{"formula": "low-density amorphous InGaZnO4 (5.53 g/cm³)", "case": "hydroxyl's H at an O vacancy holding two H (charge +2)", "xc": "HSE06 on r2SCAN geometries", "remark": "such values missed their lab check, which had only other elements; a learned potential made the glass; some sites include a lasting rearrangement of the glass", "²H nuclear quadrupole coupling constant C_Q (mean absolute value, 8 sites) [MHz]": 0.242, "lower end of the range of ²H C_Q magnitudes at 8 sites [MHz]": 0.182, "upper end of the range of ²H C_Q magnitudes at 8 sites [MHz]": 0.289, "spread (1 s.d.) in the absolute value of the nuclear quadrupole coupling constant C_Q of ²H among 8 sites [MHz]": 0.040}